Simulation summary

formula, space group, method, result
CeTaN3, Pnma, GGA-PBE, net moment 0.0 μB per atom
orthorhombic K3AuPb4 intermetallic, "Pmmn, orthorhombic", r²SCAN+rVV10, bulk modulus 17 GPa
orthorhombic potassium chromium chloride KCrCl3, "P2_12_12_1, orthorhombic", r²SCAN+U, volume 25 Å³ per atom
orthorhombic Ag5VS4Br2, "Amm2, orthorhombic", HSE, computed least direct gap 1.17 eV
hexagonal vanadium chromium phosphide VCr2P3, "P6_3/mmc, hexagonal", r²SCAN, energy of formation -0.7 eV per atom
monoclinic LaSeBr, "P2_1/c, monoclinic", r²SCAN+rVV10, computed band gap 2.7 eV
tetragonal thallium mercury selenide Tl2HgSe4, "I-42d, tetragonal", r²SCAN+rVV10, density 6.92 g/cm³; energy above competing phases 113 meV/atom; cohesive energy 2.49 eV/atom
tetragonal LaMo2Al4 intermetallic, "I4/mmm, tetragonal", r²SCAN, bulk modulus 129 GPa